Calculated properties

Compound, Case, Functional, Remark, Reaction enthalpy ΔH at T = 298 K [eV]
reaction RuCp2(g) + 3 Al(C2H5)3(g) → RuAl(s) + 2 AlCp(g) + 6 C2H4(g) + 3 C2H6(g) + 3/2 H2(g), -, CCSD(T) with measured sublimation enthalpies and rev-vdW-DF2's formation energy of the solid, -, 3.23
reaction 5 MoH2Cp2(g) + 3 SiCl4(g) + 11 H2(g) → Mo5Si3(s) + 5 CpH(g) + 15/2 C2H4(g) + 5 C2H2(g) + 12 HCl(g), -, ωB97M(2) with measured sublimation enthalpies and rev-vdW-DF2's formation energy of the solid, the same calculation in ωB97M-V missed its lab check, 16.41
reaction Ru(CH2CHCHCH2)(PhEt)(g) + 4 HCHO(g) → Ru(s) + 6 C2H2(g) + 4 CO(g) + 6 H2(g), PhEt: ethylbenzene, CCSD(T) with measured sublimation enthalpies, -, 12.19
reaction Ir(C2H4)2Cp(g) + 2 H2(g) → Ir(s) + 5/6 CpH(g) + 11/6 C2H4(g) + 7/6 CH4(g), -, ωB97M(2) with measured sublimation enthalpies, the same calculation in ωB97M-V missed its lab check, -0.39